{"compound": "Re2Se4Cl5", "space_group": "P1", "method": "TASK", "maximum local spin moment [Bohr magnetons]": 1.040}
{"compound": "BiSbN2Cl2", "space_group": "Cmmm", "system": "at 3 GPa", "method": "PET-OMat-S (machine-learned potential)", "volume [Å^3/atom]": 20}
{"compound": "MnPt", "space_group": "P4/mmm", "system": "at 10 GPa, started as P4/mmm", "method": "DFT (PBEsol)", "volumetric mass density [g/cm^3]": 14.93, "average nearest-neighbor distance ⟨dNN⟩ [Å]": 2.628, "min. NN distance for Pt [Å]": 2.628}
{"compound": "MoS2", "system": "free-standing 2D crystal, +3% uniaxial strain along a shortest lattice vector, other dimensions held", "method": "revPBE", "E_vac − E_VBM [eV]": 5.7}
{"compound": "TaWTe4", "space_group": "P-6m2", "method": "rev-vdW-DF2", "formation energy [eV per atom]": -0.2}
{"compound": "Ni4AgCuSn2", "space_group": "P4/mmm", "method": "PET-OMat-S (machine-learned potential)", "elastic constant C44 [GPa]": 82.96, "Poisson's ratio (Voigt–Reuss–Hill average)": 0.404, "longitudinal acoustic velocity (polycrystalline average) [km s⁻¹]": 4.344, "polycrystalline shear wave velocity [km s⁻¹]": 1.748, "Debye temperature ΘD from the average sound velocity [K]": 244.4}
{"compound": "Ti2MnPbO6", "space_group": "P4/mmm", "method": "PBE+U", "maximum local spin moment [Bohr magnetons]": 4.683}
{"compound": "PbBaO2S", "space_group": "P4/mmm", "method": "DFT (PBEsol)", "remark": "doubtful", "density of states within about 0.2 eV of the Fermi energy [states/eV per atom]": 0.293}